formula  symmetry  theory  formation enthalpy [eV/atom]  lab value
V2TiN3  P-3m1, no. 164  r²SCAN  -1.49  -
Nb3Sr2Rb2O10  I4/mmm, no. 139  r²SCAN+rVV10  -3.01  -
V2O5  P21/m, no. 11  r²SCAN+U+rVV10  -2.24  V2O5 (Pmmn): formation enthalpy -373 kcal/mol (298 K)
BeCdTe2  P41212, no. 92  r²SCAN+rVV10  -0.41  -
ZrHfO4  P-1, no. 2  r²SCAN  -3.80  -
ZnSrO2  Pnma, no. 62  r²SCAN+rVV10  -2.38  -
HgSe  C2/c  r²SCAN+rVV10  -0.22  HgSe (α, F-43m): formation enthalpy -60 kJ/mol, or -0.311 eV/atom (298.15 K, third-law evaluation, gas flow vapour pressure)
Cs2BeAlTiO4(AsO4)  P21  r²SCAN  -2.57  -